- Ca2AlO3I (P4/nmm): r2SCAN formation energy -2.95 eV per atom
- W7Mo24Cr (Fm-3m): r2SCAN density 12.12 g/cm³, energy above competing phases 22 meV/atom, cohesive energy 6.06 eV/atom, states at Fermi level 0.50 per eV per atom
- Cu2ZnSiTeS3 (Cm): HSE06 theoretical least direct gap 1.90 eV, theoretical band gap with spin-orbit coupling 1.84 eV
- SrPdAl6 (P4/mmm), (112) surface: r2SCAN work function 4.14 eV
- In5Bi2 (C2/m): r2SCAN net magnetic moment 0.00 μB per atom
- La4Pd3Zn (Pmm2): r2SCAN formation energy -0.70 eV per atom
- Ta4MoFe (P4/mmm), (103) surface: r2SCAN surface energy 2.73 J/m²
- ruarsite (RuAsS) (P2_1/c), (001) surface: r2SCAN surface energy 1.25 J/m²